Calculated properties

We ran DFT-HSE06 on Ga₂Mg₄BaSi [P4/mmm, #123] and found that its near-Fermi-level density of states (DOS, window half-width ≈ 0.2 eV) is 0.292 states/eV per atom, its Hill shear modulus is 35.40 GPa, its Hill Young's modulus E_H is 84.29 GPa, its elastic constant C11 is 86.28 GPa, its elastic constant C12 is 26.82 GPa and its elastic constant C13 is 22.96 GPa.
When Ru₂Zn₃Y [Cmmm, #65] is calculated with PBEsol+SOC, the computed band-gap energy is 0.00 eV.
We ran DFT-PBEsol on Ba₂GeSe₄ [Ama2, #40] (under biaxial strain of -2.4% in the (001) plane, other dimensions fixed) and found that its computed minimum direct energy gap is 1.748 eV.
When Zn₄MgSe₂Te₃ [R3m, #160] (uniaxial strain ∥ [11̄00]: -2%) is calculated with SevenNet-l3i5 (machine-learned potential) (remark: without LO-TO splitting), the highest phonon wavenumber at q = 0 (without LO–TO splitting) is 264 cm⁻¹.
We ran DFT-HSE06 on Ba₄N₂BrI [R3̄m, #166] and found that its computed minimum direct energy gap is 1.963 eV and its hole effective mass (harmonic mean over directions) is 1.578 m_e.
We ran DFT-HSE06 on PbLi₂GeCl₆ [R3, #146] and found that its computed band-gap energy is 4.76 eV.
When ZnMgSeTe [R3m, #160] is calculated with SevenNet-l3i5 (machine-learned potential), the elastic constant C44 is 15.10 GPa, the Poisson's ratio (Hill) is 0.323, the longitudinal sound velocity v_l (polycrystalline) is 3.965 km/s, the isotropic aggregate V_S is 2.027 km/s and the elastic Debye temperature θ_D is 221.3 K.
When Zn4SeTe3 [P-4m2] is calculated with DFT (LDA), the E_f is -0.47 eV atom⁻¹.
We ran DFT-PBEsol on Sr3VPO8 [R3m] (at 2.5 GPa) and found that its average volume per atom is 12.9 Å³ per atom.
When LuCaS₂ [R3̄m, #166] is calculated with PET-OMat-S (machine-learned potential), the E_f is -2.01 eV atom⁻¹.
We ran DFT-r2SCAN on ZnCoZrSc [P4mm, #99] (+1.5% [001]/[100] shear strain) and found that its mean nearest-neighbour distance is 2.776 Å, its minimum distance from Zn to its nearest neighbors is 2.854 Å and its maximum first-shell Zn–neighbour separation r_max is 3.314 Å.
We ran DFT-HSE06 on V3CN2 [Immm] and found that its computed band-gap energy is 0.00 eV.
We ran revTPSS on SnTaV₂ [Cmcm, #63] (under biaxial strain of -2.25% in the (001) plane, other dimensions fixed) and found that its near-Fermi-level density of states (DOS, window half-width ≈ 0.2 eV) is 0.839 states/eV per atom.
We ran PBEsol on HSE06 bands + spin-orbit coupling on ZnSiN₂ [R3m, #160] (biaxially strained by -0.5% in the (101̄0) plane) and found that its spherically averaged electron mobility μ_n (300 K) is 699.5 cm²/Vs, its average in-plane electron mobility at 300 K (strain plane) is 629.8 cm²/Vs, its cross-plane electron mobility (normal to the strained plane, 300 K) is 838.9 cm²/Vs, its p-type carrier mobility at 300 K (orientational average) is 61.92 cm²/Vs, its average hole mobility in the strained plane at 300 K is 64.53 cm²/Vs and its component of the hole mobility tensor normal to the strained plane at 300 K is 56.69 cm²/Vs.
When InAlB2N4 [Pmm2] is calculated with DFT-PBEsol, the average volume per atom is 9.0 Å³ per atom.
When InZnZrHf [I4/mmm, #139] is calculated with rev-vdW-DF2, the E_f is -0.27 eV atom⁻¹.